- 1T-hafnium disulfide (space group P3̄m1), Al interstitial (Alᵢ): r2SCAN+rVV10 Bader charge of the Al atom (defect charge +3) 2.39 e
- bare a-Al₂O₃, top Al atom (originally bonded to 3 O) carrying 2 HCOO (the surface has 2 H on its O atoms), 1.11 nm² supercell: r2SCAN+rVV10 (remark: one patch of a glass that a learned potential made) Bader charge of the Al atom 2.60 e, total Bader charge of the ligands -1.77 e, outward displacement of the Al atom 0.67 Å, length of the Al atom's shortest bond to the surface 1.77 Å, number of the Al atom's remaining bonds to the surface 3
- amorphous AlOF (a-AlOF), top Al atom (originally bonded to 4 F and 2 O) carrying 3 NMe2 (the surface has 3 F fewer), rebuilt surface geometry, in-plane cell area 1.39 nm²: r2SCAN+rVV10 (remark: a state may be metastable; one site of one small amorphous model) Bader charge of the Al atom 2.55 e, total Bader charge of the ligands -2.43 e, outward displacement of the Al atom 0.34 Å, length of the Al atom's shortest bond to the surface 1.88 Å, number of the Al atom's remaining bonds to the surface 3
- anosovite-type tantalum(V) nitride, Al interstitial (Alᵢ): r2SCAN Bader charge of the Al atom (defect charge +3) 2.49 e
- Al on W's site in a stack of orthorhombic Hf0.5Zr0.5O2 between W(001) electrodes with 6.0 more O per nm², at interface 1, in the electrode monolayer next to the oxide, with 2 O–defect and 6 W–defect bonds, 7.5×10¹³ cm⁻²: LAK (remark: one site in one model) Bader charge of the Al atom 2.21 e
- AlF₃/α-AlF₃(011̄2) with one AlF₃ unit added, added Al atom (originally bonded to 5 F) carrying 1 HCOO (the surface has 1 F fewer), 1.92 nm² supercell: r2SCAN+rVV10 (remark: a state may be metastable) Bader charge of the Al atom 2.63 e, total Bader charge of the ligands -0.84 e, outward displacement of the Al atom 0.34 Å, length of the Al atom's shortest bond to the surface 1.82 Å, number of the Al atom's remaining bonds to the surface 3
- monoclinic As2Se3 (space group P21/c), interstitial Al: r2SCAN+rVV10 Bader charge of the Al atom (defect charge +3) 2.17 e, Bader charge of the Al atom (defect charge +1) 2.17 e
- hafnium silicate (HfSiO₄) (space group I4₁/amd), Si-site Al (Al_{Si}): r2SCAN Bader charge of the Al atom (defect charge -1) 2.57 e
- tungstenite (tungsten disulfide) (space group P6₃/mmc), Al interstitial (Alᵢ): r2SCAN+rVV10 Bader charge of the Al atom (defect charge +3) 2.36 e, Bader charge of the Al atom (defect charge +2) 2.19 e, Bader charge of the Al atom (defect charge +1) 2.00 e
- silicon (Si), Al interstitial (Alᵢ): r2SCAN (remark: may be far off, from a poor partition) Bader charge of the Al atom (defect charge +2) 1.95 e, Bader charge of the Al atom (defect charge +1) 1.67 e
- silicon carbodiimide nitride (Si₂CN₄) (space group Aea2), Si-site Al (Al_{Si}): r2SCAN Bader charge of the Al atom (defect charge -1) 2.54 e
- clean GaN(101̄0) under +3.0% biaxial strain, neutral Al atom on Ga's site, 1.40 nm² supercell: r2SCAN+rVV10 Bader charge of the Al atom (in the top atomic layer) 2.42 e, Bader charge of the Al atom (in the second atomic layer) 2.50 e, Bader charge of the Al atom (in the third atomic layer) 2.48 e, Bader charge of the Al atom (in the fourth atomic layer) 2.49 e, Bader charge of the Al atom (in the sixth atomic layer) 2.49 e